DFT results

Compound  Symmetry  Case  Theory  Remark  Result
In$_{2}$Ga$_{3}$P$_{3}$O$_{3}$  Pmm2, orthorhombic  -  AM05  -  conduction-band effective mass 0.17 m₀
Co$_{4}$CuAgAl$_{2}$  Cmmm, orthorhombic  -  r²SCAN  -  DOS within ~0.4 eV of E$_{F}$ 0.451 states/eV per atom; near-E$_{F}$ spin polarization -25.56 %; frequency of the highest optical mode at Γ in the computed cell 341.9 cm-1; largest atomic spin magnetic moment 1.631 μ_B
K$_{4}$NiP$_{2}$S$_{8}$  P$\bar{1}$, triclinic  -  r2SCAN+rVV10  -  formation energy from the elements -1.05 eV/atom
Cr4Ir3Rh  I4/mmm  -  PBEsol  -  compression modulus 325 GPa
TaNbN  P4/nmm, tetragonal  -  HSE06  doubtful: it includes the strain energy of another functional's geometry  formation energy from the elements -0.81 eV/atom
ordered MgSe$_{0.5}$Te$_{0.5}$  R$\bar{3}$m, rhombohedral  +0.5% strain applied along the [1$\bar{1}$00] axis  SOGGA11  -  lowest zone-center optical phonon frequency (negative if imaginary) 87.28 cm-1
CaLiIn$_{5}$  P4/mmm, tetragonal  -  AM05  -  DOS within ~0.2 eV of E$_{F}$ 0.475 states/eV per atom
Ag$_{3}$SO$_{4}$F  P$\bar{4}$3m, cubic  -  r2SCAN+D4  -  formation energy from the elements -1.05 eV/atom
Ag$_{4}$Zn$_{2}$Al  Cmmm, orthorhombic  -  WC  doubtful  DOS within ~0.2 eV of E$_{F}$ 0.337 states/eV per atom
Pb$_{4}$CoCuAg$_{2}$N$_{2}$  I4/mmm, tetragonal  -  PBEsol  without LO-TO splitting  maximum zone-center phonon frequency (no LO-TO splitting) 942 cm-1
La$_{4}$S$_{2}$TeSeH$_{4}$  C2/m, monoclinic  under biaxial strain of +1.5% in the (010) plane, other dimensions fixed  r2SCAN+D4  -  calculated energy gap 2.37 eV
NbGaF6  P312  -  r²SCAN  doubtful: it relaxed to a cell whose proportions differ from the given one's by over 8%  cell volume per atom 17.7 A^3/atom
Zr$_{3}$V$_{2}$Zn  P4/mmm, tetragonal  fixed Zr$_{3}$Ti$_{2}$Zn cell  PET-OMAD-S (machine-learned potential)  -  lowest zone-center optical phonon frequency (negative if imaginary) 64.49 cm-1
Nb$_{4}$Mo$_{3}$Pt  Pmmm, orthorhombic  +1.5% (001) biaxial strain  GAM  -  DOS within ~0.2 eV of E$_{F}$ 0.777 states/eV per atom; E$_{strain}$ 7.528 meV atom⁻¹; mean in-plane stress (negative in compression) 5.186 GPa
YTaAl4  F-43m  on the lattice of ScTaAl4  optB88-vdW  -  calculated energy gap 0.00 eV
Cd3ZnSTe3  Amm2  -  Stillinger-Weber (force field)  -  cell volume per atom 29.9 A^3/atom